{"compound": "wurtzite GaN with Sr on 8.33% of the cation sites and Ti on 8.33% of the cation sites", "system": "stress-free, one quasi-random Ga40Sr4Ti4N48 cell", "method": "DFT (PBEsol)", "remark": "the same calculation in r2SCAN+rVV10 missed its lab check", "ε∞ perpendicular to c": 6.48, "ε∞ (E ∥ c)": 6.77}
{"compound": "wurtzite GaN with Ca on 16.7% of the cation sites and Sn on 16.7% of the cation sites", "system": "stress-free, one quasi-random Ga32Ca8Sn8N48 cell", "method": "DFT (PBEsol)", "remark": "the same calculation in r2SCAN+rVV10 missed its lab check; the gap is narrow, which makes responses unsure", "ε∞ perpendicular to c": 6.78, "ε∞ (E ∥ c)": 7.01}
{"compound": "wurtzite AlN doped with 8.33% B on the cation sites", "system": "no applied stress, one SQS realization with cell contents Al44B4N48", "method": "DFT (PBEsol)", "remark": "the same calculation in r2SCAN+rVV10 missed its lab check", "ε∞ perpendicular to c": 4.62, "ε∞ (E ∥ c)": 4.84}
{"compound": "beryllium- and silicon-codoped wurtzite AlN, with 25% and 25% of cation sites occupied, respectively", "system": "no applied stress, one SQS realization with cell contents Al24Be12Si12N48", "method": "DFT (LDA)", "remark": "the same calculation in r2SCAN+rVV10 missed its lab check", "ε∞ perpendicular to c": 4.59, "ε∞ (E ∥ c)": 4.79}
{"compound": "wurtzite Al0.75Sc0.25N co-doped with Be on 4.17% of cation sites and O on 4.17% of anion sites", "system": "no applied stress, one SQS realization with cell contents Al34Sc12Be2N46O2", "method": "r²SCAN+rVV10", "remark": "this method missed its lab check", "ε∞ perpendicular to c": 4.71, "ε∞ (E ∥ c)": 4.94}
{"compound": "wurtzite Al0.75Sc0.25N co-doped with 2.08% C and 2.08% O on the anion sublattice", "system": "no applied stress, one SQS realization with cell contents Al36Sc12CN46O", "method": "hybrid DFT (HSE06)", "remark": "the same calculation in r2SCAN+rVV10 missed its lab check", "ε∞ perpendicular to c": 4.61, "ε∞ (E ∥ c)": 4.89}
{"compound": "wurtzite GaN with La on 33.3% of the cation sites", "system": "(0001) film at -3% biaxial strain, one quasi-random Ga32La16N48 cell", "method": "r²SCAN+rVV10", "remark": "this method missed its lab check", "ε∞ perpendicular to c": 6.83, "ε∞ (E ∥ c)": 7.05}
{"compound": "oxygen-doped wurtzite AlN (6.25% of the anion sites) with 2.08% compensating cation vacancies", "system": "(0001) film under +2% biaxial epitaxial strain, Al47N45O3 cell", "method": "r²SCAN+rVV10", "remark": "this method missed its lab check", "ε∞ perpendicular to c": 4.14, "ε∞ (E ∥ c)": 4.28}
{"compound": "wurtzite ZnO with Be on 25% of the cation sites", "system": "stress-free, one quasi-random Zn36Be12O48 cell", "method": "DFT (LDA)", "remark": "the same calculation in r2SCAN+rVV10 missed its lab check", "ε∞ perpendicular to c": 4.21, "ε∞ (E ∥ c)": 4.30}
{"compound": "wurtzite GaN doped with Ge (18.8% of cation sites), charge-compensated by cation vacancies (6.25% of cation sites)", "system": "no applied stress, one SQS realization with cell contents Ga36Ge9N48", "method": "DFT (PBEsol)", "remark": "the same calculation in r2SCAN+rVV10 missed its lab check", "ε∞ perpendicular to c": 5.86, "ε∞ (E ∥ c)": 6.01}
{"compound": "lithium- and tantalum-codoped wurtzite AlN, with 4.17% and 4.17% of cation sites occupied, respectively", "system": "no applied stress, one SQS realization with cell contents Al44Li2Ta2N48", "method": "DFT (r2SCAN)", "remark": "the same calculation in r2SCAN+rVV10 missed its lab check", "ε∞ perpendicular to c": 4.37, "ε∞ (E ∥ c)": 4.62}
{"compound": "wurtzite GaN doped with 4.17% Gd on the cation sites", "system": "no applied stress, one SQS realization with cell contents Ga46Gd2N48", "method": "DFT (PBEsol)", "remark": "the same calculation in r2SCAN+rVV10 missed its lab check", "ε∞ perpendicular to c": 6.00, "ε∞ (E ∥ c)": 6.17}
{"compound": "magnesium- and tantalum-codoped wurtzite AlN, with 4.17% and 2.08% of cation sites occupied, respectively", "system": "no applied stress, one SQS realization with cell contents Al45Mg2TaN48", "method": "DFT (LDA)", "remark": "the same calculation in r2SCAN+rVV10 missed its lab check", "ε∞ perpendicular to c": 4.57, "ε∞ (E ∥ c)": 4.83}
{"compound": "wurtzite GaN doped with 4.17% B on the cation sites", "system": "no applied stress, one SQS realization with cell contents Ga46B2N48", "method": "r²SCAN+rVV10", "remark": "this method missed its lab check", "ε∞ perpendicular to c": 5.38, "ε∞ (E ∥ c)": 5.55}
{"compound": "wurtzite GaN with Zr on 12.5% of the cation sites and compensating vacancies on 4.17% of the cation sites", "system": "stress-free, one quasi-random Ga40Zr6N48 cell", "method": "DFT (LDA)", "remark": "the same calculation in r2SCAN+rVV10 missed its lab check", "ε∞ perpendicular to c": 6.07, "ε∞ (E ∥ c)": 6.22}
{"compound": "wurtzite AlN doped with 16.7% Sb on the cation sites", "system": "no applied stress, one SQS realization with cell contents Al40Sb8N48", "method": "DFT (LDA)", "remark": "the same calculation in r2SCAN+rVV10 missed its lab check; the gap is narrow, which makes responses unsure", "ε∞ perpendicular to c": 6.80, "ε∞ (E ∥ c)": 8.07}
{"compound": "magnesium- and hafnium-codoped wurtzite AlN, with 16.7% and 16.7% of cation sites occupied, respectively", "system": "film orientation (0001), +2% biaxial strain, Al32Mg8Hf8N48 simulation cell, one quasi-random structure", "method": "DFT (PBEsol)", "remark": "the same calculation in r2SCAN+rVV10 missed its lab check", "ε∞ perpendicular to c": 5.24, "ε∞ (E ∥ c)": 5.59}
{"compound": "wurtzite Al0.75Sc0.25N doped with 8.33% B on the cation sites", "system": "no applied stress, one SQS realization with cell contents Al32Sc12B4N48", "method": "DFT (LDA)", "remark": "the same calculation in r2SCAN+rVV10 missed its lab check", "ε∞ perpendicular to c": 5.30, "ε∞ (E ∥ c)": 5.52}
{"compound": "wurtzite GaN doped with 33.3% Lu on the cation sites", "system": "film orientation (0001), 0% biaxial strain, Ga32Lu16N48 simulation cell, one quasi-random structure", "method": "DFT (r2SCAN)", "remark": "the same calculation in r2SCAN+rVV10 missed its lab check", "ε∞ perpendicular to c": 5.79, "ε∞ (E ∥ c)": 5.93}
{"compound": "wurtzite GaN with 2.08% of the anions replaced by As", "system": "Ga48N47As cell at its equilibrium lattice parameters", "method": "r²SCAN+rVV10", "remark": "this method missed its lab check", "ε∞ perpendicular to c": 5.54, "ε∞ (E ∥ c)": 5.72}
{"compound": "wurtzite Al0.67Sc0.33N doped with 8.33% Ga on the cation sites", "system": "film orientation (0001), -3% biaxial strain, Al28Sc16Ga4N48 simulation cell, one quasi-random structure", "method": "DFT (LDA)", "remark": "the same calculation in r2SCAN+rVV10 missed its lab check", "ε∞ perpendicular to c": 5.44, "ε∞ (E ∥ c)": 5.67}
{"compound": "vacancy-compensated Mg-doped wurtzite GaN (Mg on 6.25% of cation sites, vacancies on 2.08% of N sites)", "system": "no applied stress, one SQS realization with cell contents Ga45Mg3N47", "method": "DFT (PBEsol)", "remark": "the same calculation in r2SCAN+rVV10 missed its lab check", "ε∞ perpendicular to c": 6.09, "ε∞ (E ∥ c)": 6.37}
{"compound": "calcium- and silicon-codoped wurtzite AlN, with 16.7% and 16.7% of cation sites occupied, respectively", "system": "film orientation (0001), +2% biaxial strain, Al32Ca8Si8N48 simulation cell, one quasi-random structure", "method": "DFT (PBEsol)", "remark": "the same calculation in r2SCAN+rVV10 missed its lab check", "ε∞ perpendicular to c": 4.96, "ε∞ (E ∥ c)": 5.05}
{"compound": "wurtzite GaN doped with 4.17% La on the cation sites", "system": "no applied stress, one SQS realization with cell contents Ga46La2N48", "method": "DFT (LDA)", "remark": "the same calculation in r2SCAN+rVV10 missed its lab check", "ε∞ perpendicular to c": 5.92, "ε∞ (E ∥ c)": 6.07}
{"compound": "vacancy-compensated Zn-doped wurtzite Al0.75Sc0.25N (Zn on 18.8% of cation sites, vacancies on 6.25% of N sites)", "system": "no applied stress, one SQS realization with cell contents Al27Sc12Zn9N45", "method": "hybrid DFT (HSE06)", "remark": "the same calculation in r2SCAN+rVV10 missed its lab check", "ε∞ perpendicular to c": 4.74, "ε∞ (E ∥ c)": 5.00}
{"compound": "AlN in the wurtzite structure", "system": "(0001) film, εxx = εyy = +1%", "method": "DFT (PBEsol)", "remark": "the same calculation in r2SCAN+rVV10 missed its lab check", "ε∞ perpendicular to c": 4.57, "ε∞ (E ∥ c)": 4.78}
{"compound": "wurtzite AlN with Be on 8.33% of the cation sites and Si on 8.33% of the cation sites", "system": "stress-free, one quasi-random Al40Be4Si4N48 cell", "method": "DFT (PBEsol)", "remark": "the same calculation in r2SCAN+rVV10 missed its lab check", "ε∞ perpendicular to c": 4.60, "ε∞ (E ∥ c)": 4.85}
{"compound": "wurtzite Al0.75Sc0.25N doped with Hf (6.25% of cation sites), charge-compensated by cation vacancies (2.08% of cation sites)", "system": "film orientation (0001), -3% biaxial strain, Al32Sc12Hf3N48 simulation cell, one quasi-random structure", "method": "r²SCAN+rVV10", "remark": "this method missed its lab check", "ε∞ perpendicular to c": 4.98, "ε∞ (E ∥ c)": 5.24}
{"compound": "wurtzite Al0.75Sc0.25N doped with 16.7% Y on the cation sites", "system": "film orientation (0001), +3% biaxial strain, Al28Sc12Y8N48 simulation cell, one quasi-random structure", "method": "DFT (r2SCAN)", "remark": "the same calculation in r2SCAN+rVV10 missed its lab check", "ε∞ perpendicular to c": 5.27, "ε∞ (E ∥ c)": 5.52}
{"compound": "wurtzite GaN with 4.17% of the anions replaced by P", "system": "Ga48P2N46 cell at its equilibrium lattice parameters", "method": "r²SCAN+rVV10", "remark": "this method missed its lab check", "ε∞ perpendicular to c": 5.62, "ε∞ (E ∥ c)": 5.85}
{"compound": "zinc- and tungsten-codoped wurtzite GaN, with 25% and 8.33% of cation sites occupied, respectively", "system": "no applied stress, one SQS realization with cell contents Ga32Zn12W4N48", "method": "hybrid DFT (HSE06)", "remark": "the same calculation in r2SCAN+rVV10 missed its lab check", "ε∞ perpendicular to c": 5.65, "ε∞ (E ∥ c)": 5.83}
{"compound": "wurtzite GaN with Mg on 16.7% of the cation sites and Ti on 16.7% of the cation sites", "system": "stress-free, one quasi-random Ga32Mg8Ti8N48 cell", "method": "r²SCAN+rVV10", "remark": "this method missed its lab check", "ε∞ perpendicular to c": 5.79, "ε∞ (E ∥ c)": 6.02}